silicon(IV) oxide, O primary knock-on atom (PKA), low-quartz structure, supercell of 180 atoms at 0 K, struck atom bound to 2 Si and launched with 22.6 eV along [0.45 0.55 -1 -0.62], 48° from the vector to a bonded atom, O at forward distance 4.5 Å and lateral offset 0.6 Å, one simulation by r²SCAN molecular dynamics → PKA displacement at t = 311.69 fs 4.60 angstrom
*BHN(C(CH₃)(NCH₃))(CH₃) → *Me-amd + *BH over Ru(101̄5), Me-amd: N,N'-dimethylacetamidinate by optB88-vdW//rev-vdW-DF2 (remark: not checked against measurements; a bond is so stretched that an adsorbate may be little more than its pieces) → reaction energy at infinite separation of the adsorbed species -0.18 eV
a-InGaZnO₄ at a low density of 4.75 g/cm³, In atom (neighbours O at 2.05, 2.06, 2.07, 2.12 and 2.56 Å; nearest metal Ga at 3.07 Å; 2.69 Å from the defect) at interstitial H (charge 0; as H on metal; nearest metals Zn at 1.8 Å, Zn at 1.8 Å, In at 2.7 Å, Ga at 2.9 Å and In at 3.1 Å) by HSE06 on r²SCAN geometries (remark: a learned potential made the glass; the structure isn't a minimum in HSE06; this method's Ga and In couplings were 30 to 70% too small in two measured radicals; the isotropic part lacks core polarization; this form is never the stable one in HSE06) → A_iso(¹¹⁵In) -48.9 MHz, smallest-magnitude eigenvalue of the In-115 hyperfine matrix -47.4 MHz, middle eigenvalue of the In-115 hyperfine matrix (ordered by magnitude) -48.0 MHz, principal value of A(¹¹⁵In) with the largest magnitude -51.3 MHz
the reaction Ir(EtCp)(cod)* + O* → Ir(cod)* + cyclo[C(CH2CH3)(O)CHCHCHCH]* on Ir(111), cod: 1,5-cyclooctadiene by optB88-vdW//rev-vdW-DF2 (remark: this method puts whole depositions too far uphill) → reaction energy at infinite separation of the adsorbed species -2.31 eV
gaseous GeMe3(SiCl3), name: trimethyl(trichlorosilyl)germane by ωB97M-V without VV10//ωB97X-D3(BJ) (remark: not checked against measurements) → isotropic static electronic polarizability 20.3 Å³
4H-SiC (P63mc) with P on 1.56% of the C sites (7.6×10²⁰ cm⁻³), periodic array of neutral dopants, site beside 4 Si (hexagonal), at the undoped r2SCAN lattice, site symmetry 3m, no spin-orbit coupling by HSE06 on r²SCAN geometries (remark: not checked against measurements; another form is close in energy, and other methods may prefer it) → penetration of the Fermi level into the rigid conduction band of the undoped host filled with as many electrons 0.288 eV, DOS at the Fermi level in the rigid-band approximation (undoped host, same electron density) 5.6e+21 per eV per cm³
elemental silicon-I, Zn_Si-Cuᵢ associate, charge 0, spin 1/2, about Cs symmetry, nucleus: Cu with 1 Zn at 2.32 Å and 7 Si at 2.52 to 2.89 Å, part of the defect, 2.53 Å from the atom with the most spin by r²SCAN on HSE06 geometries (remark: transition-metal guests' couplings missed their lab check; the orbital term is left out, and may be large) → dipolar ⁶³Cu hyperfine coupling A_dip (A∥ = A_iso + 2A_dip) -21.9 MHz
otherwise H-passivated Si(001)-2×1 surface, reaction SiHCl3(g) → SiHCl2* + Cl* (dissociative adsorption) at the two atoms of one dimer (bare Ge and bare Ge), surface cell area 2.36 nm² by transition-state theory on rev-vdW-DF2//r²SCAN+rVV10 (remark: r2SCAN+rVV10 missed its lab check on barriers) → log10 r (r in s⁻¹ per free site), from the gas phase at 1 Torr and 400 °C 0.2, log10 r (r in s⁻¹ per free site), from the gas phase at 1 Torr and 600 °C 0.5, log10 r (r in s⁻¹ per free site), from the gas phase at 1 Torr and 800 °C 0.7, log10 r (r in s⁻¹ per free site), from the gas phase at 1 Torr and 1000 °C 0.8, log10 of the surface reaction rate constant in s⁻¹, starting from the adsorbed state, at 400 °C 8.7, log10 of the surface reaction rate constant in s⁻¹, starting from the adsorbed state, at 600 °C 9.3
C vacancy near the interface of SiO2 on 4H-SiC(11-20), 2.2 Å into the 4H-SiC from interface 2, at a site bonded to 4 Si, Fermi level at the VBM of 4H-SiC, against graphite by HISS (remark: one site in one model; the defect moves or rebonds away from this site; not checked against measurements) → defect formation energy in charge state +2 -0.18 eV, defect formation energy in charge state +1 0.08 eV, defect formation energy in charge state 0 2.14 eV
gas-phase dissociative electron attachment e⁻ + YH(OEt)2 → Y(OEt)2⁻ + H by r²SCAN-D4//ωB97X-D3(BJ) (remark: not checked against measurements) → E_th (thermochemical, 0 K) 2.16 eV
ZrO₂:Ti (Pca2₁, Ti on 6.25% of cation sites), polar-phase (001) in-plane lattice, ε_∥ = -3%, this phase in its lowest-energy epitaxial orientation, single quasirandom Zr₃₀Ti₂O₆₄ supercell by LDA (remark: not checked against measurements) → calculated energy band gap (counting any defect levels) 3.11 eV
adlayer of MoCp on Si-terminated Mo3Si(110), 1.35 nm² surface supercell by rev-vdW-DF2 (remark: at best metastable in rev-vdW-DF2; a forced packing, past saturation) → WF at 5.9 per nm² 3.27 eV, average QTAIM (Bader) charge per adsorbate at 5.9 nm⁻² -0.26 e
Al vacancy on the Al/Cu-terminated (100) surface of C2/m CuAl, most stable ideal bulk termination, β = 125° cell setting by PBEsol (remark: not checked against measurements; its lowest form is Al vacancy plus Cu vacancy plus Cu adatom; this ideal face wouldn't be stable in equilibrium) → effective formation energy (stoichiometric bulk reference, 300 °C) 0.77 eV
amorphous oxide of Ga and Zn in the atomic ratio 1:5, O atom (bonded to 2 Ga and 1 Zn; 2.97 Å from the defect) at an O vacancy holding one H (charge +1; as H on metal; the missing O was bonded to 1 Ga and 2 Zn; nearest metals Ga at 1.9 Å, Zn at 2.0 Å, Zn at 2.6 Å, Zn at 2.8 Å and Zn at 2.9 Å) by LAK on r²SCAN geometries (remark: such values missed their lab check; a learned potential made the glass; includes a lasting rearrangement of the glass) → ¹⁷O quadrupole coupling constant (C_Q) 4.55 MHz
H interstitial in 10:1:1 (In:Ga:Zn) amorphous In-Ga-Zn oxide, 177-atom supercell, sample 2 by r²SCAN + transition-state theory (remark: a learned potential made the glass; the activation energy is too high, to judge by measurements) → activation energy of diffusion for the defect in the +1 charge state, 100–400 °C 1.43 eV, log10 of the diffusion pre-exponential factor D_0 in cm²/s, charge state +1, 100 to 400 °C -0.5
SiI₄/Ge(100) adsorption system, bare p(2×2) substrate with buckled dimers, non-dissociative adsorption, θ = 0.78 nm⁻² by RPBE-D3//r²SCAN+rVV10 (remark: the same calculation in r2SCAN+rVV10 missed its lab check; partly dissociated, with a bond stretched by over 18%; at best metastable, as a reacted form is lower in r2SCAN+rVV10) → E_ad (negative values indicate attraction to the surface) -1.51 eV
gaseous SiMeCl2, name: dichloro(methyl)silicon by ωB97X-D3(BJ) → vibrational zero-point energy 1.100 eV, lowest harmonic frequency 160 cm-1, maximum harmonic wavenumber ν̃_max 3168 cm-1
[IrCl₆]3- in aqueous media, six-coordinate octahedral, total spin 0 by B3LYP-D4/C-PCM with no outer waters → highest ν_harm 285 cm-1
O/c-TaN(100) (cubic phase) with 15.6 O atoms nm⁻² adsorbed on the originally clean surface, surface unit cell of 0.77 nm² by RPBE//r²SCAN+rVV10 (remark: a rebuilt layer, which a real surface needn't reach; r2SCAN+rVV10's magnetism here may be an artefact; the slab may be too thin; the starting surface has a lower form) → work function (WF) 5.64 eV, ΔWF vs. unmodified surface 2.70 eV
monoclinic HfO₂(1̄11) with hydroxyl coverages of 2.3 OH/nm² (terminal) and 2.3 OH/nm² (bridging), reaction O-H* + SiMe3(NEt2) → O-SiMe3* + HNEt2 (first ligand exchange), surface cell area 1.31 nm² by r²SCAN+rVV10 (remark: not checked against measurements) → reactant adsorption energy (negative if bound) -1.06 eV, energy of reaction between isolated reactants and isolated products -0.92 eV, energy of reaction from isolated reactants to isolated products, at the best site identified -1.16 eV, energy of reaction from isolated reactants to adsorbed products, before any product desorbs -1.38 eV, E_des of the gaseous product 0.46 eV
Ru in place of one Ir atom 0.8 Å below the Si-terminated IrSi(011) surface, axes b < a < c by rev-vdW-DF2 → vertical offset of Ru above the highest atoms of the clean substrate -0.99 angstrom, deviation of the ruthenium atom from the regular lattice position 0.16 angstrom, distance between Ru and the closest Si atom 2.38 angstrom, distance between Ru and the closest Ir atom 2.82 angstrom, atoms-in-molecules (AIM) charge of ruthenium -0.61 e, maximum atomic displacement d_max in the host 0.07 angstrom
antipolar orthorhombic ZrO₂ (space group Pbca) in which scandium substitutes for 12.5% of the cations and fluorine for 6.25% of the anions, fully relaxed, single Zr₂₈Sc₄O₆₀F₄ SQS by r²SCAN+rVV10 → mean net Bader charge of Sc 2.14 e, mean net Bader charge of Zr 2.69 e, mean net Bader charge of O -1.34 e, mean net Bader charge of F -0.82 e
metallic silver (Fm3̄m, no. 225), impurity-diffusion jump of one zinc atom into a neighboring silver vacancy, jump vector (0, 0.5, 0.5) in fractional coordinates, jump length 2.9 Å by LAK + a wind-force scattering model (remark: the same calculation in r2SCAN missed its lab check) → electromigration wind-force coefficient K, Z*_wind × ρ, with j parallel to the jump vector (negative = force in the direction of electron flow) -235 uOhm cm
gas-phase reaction MoOBr3 + NH3 → MoOBr2(NH2) + HBr by ωB97M-V//PBE0-D3(BJ) (remark: not checked against measurements; the barrier from the reactants' complex may be much higher) → one-step enthalpic barrier at 298 K, measured from the isolated reactants 47.1 kJ mol⁻¹, ΔG‡ (298 K, 1 bar), one step, relative to separated reactants 93 kJ mol⁻¹, ΔG‡ (500 K, 1 bar), one step, relative to separated reactants 124 kJ mol⁻¹, ΔG‡ (700 K, 1 bar), one step, relative to separated reactants 154 kJ mol⁻¹
gas-phase DI channel e⁻ + C₂F₃Cl → 2e⁻ + C₂F₃⁺ + Cl, parent molecule: chlorotrifluoroethylene by r²SCAN-D4//ωB97X-D3(BJ) (remark: a ground state's spin is unsure) → E_th (thermochemical, 0 K) 13.76 eV
clean Al(111) surface, surface Al atom (bonded to 6 Al, and to Cl of the adsorbate; 0.6 Å above the adsorbate-free surface's top heavy atom; one of 2 alike) beside the adsorbed product of the step MoCl4* → MoCl3* + Cl* (earlier: MoCl5 dissociates at its bond to Cl), adsorption density 0.91 nm⁻² by PBEsol ΔSCF on r²SCAN+rVV10 geometries (remark: its lab check passed, but had no case like this; the product may have lower forms) → Al 2p3/2 binding energy (referenced to the Fermi level, calibrated to one measured line) 72.97 eV, Al 2p3/2 chemical shift referenced to the substrate's own Al 2p3/2 line 0.32 eV
aqueous equilibrium [Ge(OH)5]⁻ + H3PO4 ⇌ [Ge(HPO4)(OH)3]⁻ + 2 H2O, ligand, in any protonation state: phosphate by ωB97M-V/SMD//B3LYP-D4 with 12 explicit outer waters plus a DLPNO-CCSD(T) correction found without them (remark: not checked against measurements, and ωB97M-V/SMD's mean absolute error on binding constants is 1.8 log units) → base-10 logarithm of the equilibrium constant at 25 °C 6.6
titanium(III) nitride(112) (Fm3̄m, no. 225), unreconstructed vicinal with (111) terraces ending in N, next-to-lowest-energy edge termination in PBEsol with chemical potentials halfway between their limits, least coordinated site 3-coordinate Ti, 1.3 N missing per repeat compared with bulk and terraces by r²SCAN+rVV10 on rescaled PBEsol geometries (remark: not checked against measurements; run without spin, though a magnetic state lies lower) → E_vac − E_F 4.01 eV [lab value: TiN (Fm-3m): work function 3.74 eV]
MFM capacitor at 0 V (ferroelectric: Pca21 Hf₀.₅Zr₀.₅O₂ (111), both electrodes: Mo (111)), t_FE = 6 cation layers, cation-ordered, Mo (bcc) strained to the FE, abrupt interfaces, single domain, P referenced to Fm-3m fluorite by r²SCAN+rVV10 (remark: not checked against measurements) → minimum principal strain of the electrode matched to the film (tensile positive) -7.2 %, upper principal value of the electrode's lattice-mismatch strain when fitted to the film (positive if stretched) -4.8 %
rutile-structured TiO₂ with Ti-site Zr substitution (6 in 8 f.u.), single SQS, zero stress, space group Cm, ideal rutile axes with a ≤ b by PBEsol (remark: the same calculation in r2SCAN+rVV10 missed its lab check; the cell is polar, so this may be a frozen ferroelectric's response; undoped rutile TiO2 comes out much too soft) → wavenumber of the soft transverse optical phonon polarised along a 160 cm-1, polar soft-mode frequency ω_SM along b 160 cm-1, soft-mode frequency ω_s in the c direction 175 cm-1, relative contribution of the soft mode to the lattice dielectric constant along a 0.38, relative contribution of the soft mode to the lattice dielectric constant along b 0.38, soft-mode fraction of the ionic dielectric constant along c 0.12
aqueous conversion of [Al(C2HO4)(H2O)4]²⁺ (octahedral, singlet, ligand bound by 2 carboxyl O, protonated at carboxyl O) to [Al(C2HO4)(H2O)5]²⁺ (octahedral, singlet, ligand bound by 1 carboxyl O, protonated at carboxyl O), balanced by liquid water; ligand, in any protonation state: oxalate by r²SCAN-D4/SMD//B3LYP-D4 with no outer waters (remark: not checked against measurements) → ΔG° at 25 °C -5.3 kJ mol⁻¹
InAs (F-43m) with Be on 3.7% of the In sites (6.6×10²⁰ cm⁻³), periodic array of neutral dopants, at the undoped r2SCAN+rVV10 lattice, no spin-orbit coupling by HSE06 on r²SCAN geometries (remark: this method missed its lab check) → calculated change in the gap between the host-like VBM and CBM on doping 0.018 eV